DFT-r2SCAN predicts that rhombohedral Al3 Pt1 Ru4 Ti2 (R3m, No. 160) (+3% uniaxial strain along [0001], other dimensions held) has a calculated Eg of 0.0 eV.
PBE+D3(BJ) predicts that monoclinic Hf2 S5 Se1 Ta1 (Cm, No. 8) has a calculated Eg of 0.0 eV.
revTPSS gives tetragonal WSi₂ (I4/mmm, No. 139) (+1% biaxial strain in the (001) plane) a calculated Eg of 0.0 eV. As measured, WSi2 (hexagonal, P6222) has a band gap of 0.4 eV (film, resistivity vs temperature).
HSE06@PBE predicts that monoclinic In4 S2 Se1 Te1 (Pm, No. 6) has a calculated Eg of 1.0 eV.
HSE06@PBE gives La5YO9 (R3) (+1.2% biaxial strain in the (0001) plane) a calculated Eg of 5.6 eV.
DFT-PBE gives orthorhombic Pb2 S2 Sn1 Te1 (Immm, No. 71) (-3% biaxial strain in the (001) plane) a calculated Eg of 0.0 eV.
HSE06@PBE gives Cd4HgS5 (P3m1) a calculated Eg of 1.3 eV.
HSEsol gives monoclinic Bi2 Ge2 Se1 Te4 (Cm, No. 8) a calculated Eg of 0.2 eV.
DFT-HSE06 gives rhombohedral Al1 B4 N1 Sb4 (R3m, No. 160) a calculated Eg of 0.0 eV.
HSE06@PBE predicts that rock-salt PbTe (Fm3̄m, No. 225) (at 1 GPa) has a calculated Eg of 0.9 eV. Experiment gives PbTe (Fm-3m) at ambient pressure a band gap of 0.3 eV (approximate).
PBE+D3(BJ) gives monoclinic Na2 Sb2 Se3 Te1 (Pm, No. 6) (-1% biaxial strain in the (001) plane) a calculated Eg of 0.8 eV.
PBE+D3(BJ) gives trigonal Cd1 S6 Zn5 (P3m1, No. 156) (at 0.5 GPa) a calculated Eg of 1.9 eV.
DFT-r2SCAN predicts that orthorhombic As1 Nb1 P1 Ta1 (Imm2, No. 44) (+1.5% biaxial strain in the (001) plane, other dimensions held) has a calculated Eg of 0.0 eV.
revPBE predicts that FeCoPt3Ni3 (P-4m2) has a calculated Eg of 0.0 eV.
HSE06@PBE gives LiBPbO4 (I-4) a calculated Eg of 2.7 eV.
GW (G0W0 from LDA) gives tetragonal C2 Si1 Ti1 (P4̄m2, No. 115) a calculated Eg of 1.0 eV.
HSE06@PBE predicts that triclinic Bi1 Sb1 Se1 Te2 (P1, No. 1) (+4.5% shear strain between [100] and [001]) has a calculated Eg of 0.4 eV.
PW91 predicts that monoclinic O3 Si1 Zn1 (C2/m, No. 12) has a calculated Eg of 2.8 eV.
GFN1-xTB (tight binding) predicts that PbSi7 (R3m) has a calculated Eg of 0.0 eV.
GW (G0W0 from LDA) predicts that cubic PbTiO₃ has a calculated Eg of 2.8 eV.
GFN1-xTB (tight binding) gives orthorhombic Mo3 Se8 W1 (Pmm2, No. 25) a calculated Eg of 1.1 eV.
DFT (LDA) gives rock-salt RbCl a calculated Eg of 4.8 eV. In experiments on it, the band gap is 8.29 eV.
GW (G0W0 from PBE) gives trigonal As1 Ga3 P2 (P3m1, No. 156) a calculated Eg of 1.8 eV.
DFT-PBE gives tetragonal Al1 As2 Ga1 (P4̄m2, No. 115) (on the lattice of GaAlP2) a calculated Eg of 1.4 eV.